Computed values

## beta-Ga2O3, Al(Ga)-Mg(Ga) complex, charge +1, spin 1, on the Ga site with 6 O at a mean 2.00 Å and the Ga site with 6 O at a mean 2.00 Å, about C1 symmetry, nucleus: O with 2 Ga at 1.86 to 1.87 Å and 1 Al at 1.88 Å, 5.12 Å from the atom with the most spin
DFT-HSE06 results
net p spin on the atom (in its PAW sphere): 0.049 electrons

## rutile TiO2 (space group P42/mnm, tetragonal), Cr(Ti), charge 0, spin 1, about C2 symmetry, nucleus: O with 2 Ti at 1.93 to 1.96 Å and 1 Cr at 1.94 Å, 1.94 Å from the atom with the most spin, mean of 2 alike
DFT-HSE06 results
net p spin on the atom (in its PAW sphere): -0.004 electrons

## α-Al2O3 (space group R-3c), C on Al's site next to Mg on Al's site, charge +3, spin 3/2, about C1 symmetry, nucleus: O with 3 Al at 1.87 to 2.01 Å, 2.75 Å from the atom with the most spin
DFT-HSE06 results
remark: the ground state is unsure
net p spin on the atom (in its PAW sphere): 0.596 electrons

## wurtzite AlN (space group P63mc), S on N's site next to a vacancy of Al, charge +1, spin 3/2, about Cs symmetry, nucleus: N with 4 Al at 1.89 Å, 2.87 Å from the atom with the most spin, mean of 2 alike
DFT-HSE06 results
remark: the ground state is unsure
net p spin on the atom (in its PAW sphere): 0.029 electrons